| Compound | Method | Remark | Substitution energy (Hf taken from solid Hf, Cu returned to solid Cu) [eV] |
|---|---|---|---|
| single Hf dopant replacing a host atom 5.4 Å under the Cu(100) surface | BEEF-vdW on rescaled rev-vdW-DF2 geometries | the same calculation in rev-vdW-DF2 missed its lab check on pure metals | 0.18 |